compound  system  method  bond length of the newly formed O–Zn bond in the product state [Å]  bond length of the newly formed H–O bond in the product state [Å]
bare (10-10) face of hexagonal wurtzite ZnO  ligand transfer O* + Hacnac → O-H* + acnac* (acnac = 4-iminopent-2-en-2-olate), which hands acnac to a top Zn atom (originally bonded to 3 O), lateral cell area of 1.34 nm²  r2SCAN+rVV10  1.95  1.04